First-principles data

According to r²SCAN+rVV10, the reaction MoCl5 → MoCl4* + Cl* at a full inhibitor layer of FC6H4NH2 (bound by FC6H4NH2 + OH* → C6H5NF* + H2O; 3.6 per nm²), less one molecule per cell, on amorphous Al2O3 with 7.2 OH per nm² (1.11 nm² cell) (remark: an unconfirmed saddle; one patch of a glass that a learned potential made; the slab has a lower form) has a reacting Mo-O distance at the transition state of 2.21 Å, a reacting Cl-Al distance at the transition state of 2.24 Å, a reacting Mo-Cl distance at the transition state of 3.22 Å and a reacting O-Al distance at the transition state of 1.90 Å. According to r²SCAN+rVV10, the reaction [C2H5O]* + MoCl5 → Cl* + [C2H5O]MoCl4 at a full inhibitor layer of ethanol (bound by EtOH + OH* → C2H5O* + H2O; 3.4 per nm²), less one molecule per cell, on W native oxide, modeled as a-WO3 with 4.1 OH/nm² (1.46 nm² cell) (remark: an unconfirmed saddle; one patch of a glass that a learned potential made) has a reacting Mo-O distance at the transition state of 2.52 Å, a reacting Cl-W distance at the transition state of 3.28 Å, a reacting Mo-Cl distance at the transition state of 2.34 Å and a reacting O-W distance at the transition state of 1.99 Å.